Simulation summary

P2Ti2W [P4/mbm] / r2SCAN meta-GGA / theoretical band gap 0.00 eV